First-principles data

HSE06 on r²SCAN geometries gives an O atom (bonded to 3 In and 1 Zn; 3.58 Å from the defect) at an O vacancy (charge +2; the missing O was bonded to 3 In; nearest metals In at 1.9 Å, In at 2.1 Å, In at 3.0 Å, In at 3.6 Å and In at 3.7 Å) in a-InZnO (In:Zn = 5:1) (remark: such values missed their lab check; a learned potential made the glass; includes a lasting rearrangement of the glass) a quadrupole coupling C_Q of ¹⁷O of -2.90 MHz.
r2SCAN gives an O atom (neighbours Ga at 1.79 Å (which has 4 O), In at 2.06 Å (4 O), Zn at 2.08 Å (5 O); 3.28 Å from the defect) at an O vacancy holding one H (charge -1; as H on metal; the missing O was bonded to 3 In and 1 Ga; nearest metals Ga at 1.6 Å, In at 1.8 Å, In at 2.3 Å, In at 2.7 Å and In at 3.4 Å) in amorphous 3:1:1 indium-gallium-zinc oxide (remark: such values missed their lab check; a learned potential made the glass; metals trap two of the electrons, and in HSE06 such forms are almost never as stable as charge +1) a quadrupole coupling C_Q of ¹⁷O of 5.01 MHz and a field-gradient asymmetry η of 0.66.
LAK on r²SCAN geometries predicts that an O atom (bonded to 2 In and 1 Ga; 3.48 Å from the defect) at interstitial H (charge +1; as a hydroxyl; nearest metals In at 2.6 Å, In at 2.8 Å, In at 2.8 Å, Ga at 3.3 Å and In at 3.6 Å) in a-InGaO (In:Ga = 2:1) (remark: such values missed their lab check; a learned potential made the glass) has a quadrupole coupling C_Q of ¹⁷O of 4.63 MHz.
HSE06 on r²SCAN geometries gives an O atom (of a hydroxyl; neighbours Zn at 2.00 Å (which has 5 O), In at 2.24 Å (6 O), In at 2.32 Å (6 O); H at 0.990 Å; 0.99 Å from the defect) at interstitial H (charge +1; as a hydroxyl; nearest metals Zn at 2.5 Å, In at 2.8 Å, In at 2.9 Å, In at 3.0 Å and In at 3.0 Å) in amorphous 10:1:1 indium-gallium-zinc oxide (remark: such values missed their lab check; a learned potential made the glass; the structure isn't a minimum in HSE06; includes a lasting rearrangement of the glass) a quadrupole coupling C_Q of ¹⁷O of -5.95 MHz and a field-gradient asymmetry η of 0.06.
HSE06 on r²SCAN geometries predicts that an O atom (bonded to 3 Ga at 1.84 to 1.93 Å) in amorphous In-Ga-Zn oxide (In:Ga:Zn = 1:3:6) (defect-free, quenched sample 6) (remark: such values missed their lab check; a learned potential made the glass) has a quadrupole coupling C_Q of ¹⁷O of 5.05 MHz.
LAK on r²SCAN geometries gives an O atom (bonded to 1 In, 1 Ga and 1 Zn; 2.78 Å from the defect) at an O vacancy holding one H (charge +1; as H on metal; the missing O was bonded to 1 In and 2 Ga; nearest metals Ga at 1.8 Å, In at 1.9 Å, Ga at 2.8 Å, Ga at 3.3 Å and Ga at 3.4 Å) in amorphous In-Ga-Zn oxide (In:Ga:Zn = 2:3:1) (remark: such values missed their lab check; a learned potential made the glass) a quadrupole coupling C_Q of ¹⁷O of 5.17 MHz.
HSE06 on r²SCAN geometries predicts that an O atom (bonded to 2 In and 2 Ga at 1.93 to 2.42 Å) in amorphous 2:1:2 indium-gallium-zinc oxide (pristine, quenched model 7) (remark: such values missed their lab check; a learned potential made the glass; the sign means little, as η is near 1) has a quadrupole coupling C_Q of ¹⁷O of 2.46 MHz.
LAK on r²SCAN geometries predicts that an O atom (bonded to 2 In and 2 Zn; 3.83 Å from the defect) at interstitial H (charge -1; as a hydroxyl; nearest metals Zn at 2.4 Å, Zn at 2.4 Å, In at 2.6 Å, In at 2.7 Å and Ga at 3.1 Å) in amorphous 5:1:6 indium-gallium-zinc oxide (remark: such values missed their lab check; a learned potential made the glass; it may ionize in a larger cell; metals trap two of the electrons, and in HSE06 such forms are almost never as stable as charge +1) has a quadrupole coupling C_Q of ¹⁷O of -1.91 MHz.
r2SCAN gives an O atom (bonded to 2 In and 1 Ga; 2.76 Å from the defect) at an O vacancy (charge 0; the missing O was bonded to 1 In and 2 Ga; nearest metals Ga at 1.7 Å, In at 1.8 Å, Ga at 2.4 Å, Ga at 3.4 Å and Ga at 3.4 Å) in a-InGaO (In:Ga = 1:2) (remark: such values missed their lab check; a learned potential made the glass; it may ionize in a larger cell) a quadrupole coupling C_Q of ¹⁷O of 4.53 MHz and a field-gradient asymmetry η of 0.57.
r2SCAN predicts that an O atom (bonded to 3 In and 1 Ga; to 2 In and 1 Ga without the defect; 3.89 Å from the defect) at an O vacancy (charge +2; the missing O was bonded to 1 In and 2 Ga; nearest metals Ga at 1.9 Å, Ga at 2.1 Å, In at 2.1 Å, In at 3.3 Å and Ga at 3.5 Å) in amorphous 3:2:1 indium-gallium-zinc oxide (remark: such values missed their lab check; a learned potential made the glass; includes a lasting rearrangement of the glass) has a quadrupole coupling C_Q of ¹⁷O of 4.28 MHz and a field-gradient asymmetry η of 0.85.
LAK on r²SCAN geometries predicts that an O atom (bonded to 1 In, 1 Ga and 2 Zn; 3.64 Å from the defect) at an O vacancy holding one H (charge -1; as H on metal; the missing O was bonded to 1 In and 3 Zn; nearest metals Zn at 2.0 Å, Zn at 2.2 Å, In at 2.2 Å, Zn at 2.4 Å and Zn at 3.2 Å) in amorphous 2:1:3 indium-gallium-zinc oxide (remark: such values missed their lab check; a learned potential made the glass; it may ionize in a larger cell; metals trap two of the electrons, and in HSE06 such forms are almost never as stable as charge +1) has a quadrupole coupling C_Q of ¹⁷O of -2.15 MHz.
r2SCAN predicts that an O atom (bonded to 3 In; 2.62 Å from the defect) at an O vacancy (charge 0; the missing O was bonded to 2 In and 2 Ga; nearest metals Ga at 1.7 Å, In at 2.3 Å, Ga at 2.4 Å, In at 2.5 Å and Ga at 3.5 Å) in a-InGaO (In:Ga = 3:1) (remark: such values missed their lab check; a learned potential made the glass; the structure isn't a minimum in HSE06; it may ionize in a larger cell) has a quadrupole coupling C_Q of ¹⁷O of 4.59 MHz and a field-gradient asymmetry η of 0.29.
r2SCAN predicts that an O atom (bonded to 3 Ga at 1.84 to 1.87 Å) in amorphous Ga2O3 (defect-free, quenched sample 8) (remark: such values missed their lab check; a learned potential made the glass) has a quadrupole coupling C_Q of ¹⁷O of 4.00 MHz and a field-gradient asymmetry η of 0.21.
HSE06 on r²SCAN geometries gives an O atom (bonded to 4 In; 2.16 Å from the defect) at interstitial H (charge -1; as a hydroxyl; nearest metals Zn at 2.3 Å, In at 2.5 Å, In at 2.7 Å, In at 2.8 Å and In at 2.9 Å) in a-InZnO (In:Zn = 2:1) (remark: such values missed their lab check; a learned potential made the glass; it may ionize in a larger cell; metals trap two of the electrons, and in HSE06 such forms are almost never as stable as charge +1) a quadrupole coupling C_Q of ¹⁷O of 4.33 MHz.
LAK on r²SCAN geometries gives an O atom (bonded to 1 In and 2 Ga; 3.36 Å from the defect) at interstitial H (charge -1; as a hydroxyl; nearest metals Ga at 2.5 Å, Ga at 2.6 Å, Ga at 2.8 Å, Ga at 3.0 Å and Ga at 3.2 Å) in amorphous In-Ga oxide (In:Ga = 1:5) (remark: such values missed their lab check; a learned potential made the glass; metals trap two of the electrons, and in HSE06 such forms are almost never as stable as charge +1; includes a lasting rearrangement of the glass) a quadrupole coupling C_Q of ¹⁷O of 5.41 MHz.
r2SCAN predicts that an O atom (bonded to 1 In and 3 Zn at 1.97 to 2.15 Å) in a-InZnO (In:Zn = 1:2) (pristine, quenched model 5) (remark: such values missed their lab check; a learned potential made the glass) has a quadrupole coupling C_Q of ¹⁷O of 2.05 MHz and a field-gradient asymmetry η of 0.52.
LAK on r²SCAN geometries predicts that an O atom (bonded to 1 Ga and 3 Zn; 2.70 Å from the defect) at an O vacancy holding one H (charge -1; as H on metal; the missing O was bonded to 2 In and 2 Zn; nearest metals In at 1.7 Å, Zn at 1.9 Å, In at 2.1 Å, Zn at 2.4 Å and Ga at 3.4 Å) in amorphous InGaZnO4 generated with a cooling rate of 3 K/ps (remark: such values missed their lab check; a learned potential made the glass; it may ionize in a larger cell; metals trap two of the electrons, and in HSE06 such forms are almost never as stable as charge +1) has a quadrupole coupling C_Q of ¹⁷O of -2.67 MHz.
HSE06 on r²SCAN geometries predicts that an O atom (bonded to 2 In and 1 Ga; 3.56 Å from the defect) at an O vacancy (charge +2; the missing O was bonded to 4 In; nearest metals In at 2.1 Å, In at 2.2 Å, In at 2.2 Å, In at 2.2 Å and Ga at 3.4 Å) in a-InGaO (In:Ga = 1:1) (remark: such values missed their lab check; a learned potential made the glass) has a quadrupole coupling C_Q of ¹⁷O of 6.48 MHz.
HSE06 on r²SCAN geometries predicts that an O atom (bonded to 1 In and 2 Zn; to 2 In and 2 Zn without the defect; 3.05 Å from the defect) at an O vacancy (charge 0; the missing O was bonded to 3 In and 1 Zn; nearest metals In at 1.8 Å, In at 2.0 Å, Zn at 2.5 Å, In at 2.7 Å and In at 3.5 Å) in a-InZnO (In:Zn = 1:3) (remark: such values missed their lab check; a learned potential made the glass; it may ionize in a larger cell) has a quadrupole coupling C_Q of ¹⁷O of -4.57 MHz.
LAK on r²SCAN geometries gives an O atom (bonded to 2 In and 1 Ga; 2.89 Å from the defect) at an O vacancy (charge 0; the missing O was bonded to 3 Ga; nearest metals Ga at 1.4 Å, Ga at 1.7 Å, Ga at 2.4 Å, Ga at 3.5 Å and In at 3.6 Å) in amorphous 1:4:1 indium-gallium-zinc oxide (remark: such values missed their lab check; a learned potential made the glass) a quadrupole coupling C_Q of ¹⁷O of 5.24 MHz.
HSE06 on r²SCAN geometries gives an O atom (bonded to 2 Ga and 1 Zn; 1.77 Å from the defect) at interstitial H (charge -1; as a hydroxyl; nearest metals Zn at 2.4 Å, Ga at 2.6 Å, Zn at 2.6 Å, Ga at 2.6 Å and Zn at 3.0 Å) in a-GaZnO (Ga:Zn = 1:2) (remark: such values missed their lab check; a learned potential made the glass; metals trap two of the electrons, and in HSE06 such forms are almost never as stable as charge +1) a quadrupole coupling C_Q of ¹⁷O of 4.36 MHz.
HSE06 on r²SCAN geometries gives an O atom (bonded to 2 In and 2 Zn; 3.26 Å from the defect) at an O vacancy holding one H (charge -1; as H on metal; the missing O was bonded to 1 In and 3 Zn; nearest metals Zn at 1.7 Å, Zn at 1.9 Å, Zn at 2.0 Å, In at 2.4 Å and Zn at 3.6 Å) in amorphous 1:1:4 indium-gallium-zinc oxide (remark: such values missed their lab check; a learned potential made the glass; it may ionize in a larger cell; metals trap two of the electrons, and in HSE06 such forms are almost never as stable as charge +1; includes a lasting rearrangement of the glass) a quadrupole coupling C_Q of ¹⁷O of -2.09 MHz.
HSE06 on r²SCAN geometries predicts that an O atom (bonded to 3 In and 1 Zn; 3.98 Å from the defect) at interstitial H (charge +1; as a hydroxyl; nearest metals In at 2.5 Å, Zn at 2.5 Å, In at 2.6 Å, In at 2.8 Å and In at 3.0 Å) in amorphous In-Ga-Zn oxide (In:Ga:Zn = 4:1:1) (remark: such values missed their lab check; a learned potential made the glass) has a quadrupole coupling C_Q of ¹⁷O of -2.97 MHz.
HSE06 on r²SCAN geometries gives an O atom (bonded to 2 In, 1 Ga and 1 Zn; to 1 In, 1 Ga and 1 Zn without the defect; 2.98 Å from the defect) at an O vacancy holding one H (charge -1; as H on metal; the missing O was bonded to 1 In, 1 Ga and 2 Zn; nearest metals In at 1.6 Å, Ga at 1.6 Å, Zn at 2.5 Å, Ga at 2.9 Å and Zn at 2.9 Å) in amorphous 1:1:2 indium-gallium-zinc oxide (remark: such values missed their lab check; a learned potential made the glass; metals trap two of the electrons, and in HSE06 such forms are almost never as stable as charge +1) a quadrupole coupling C_Q of ¹⁷O of 1.76 MHz.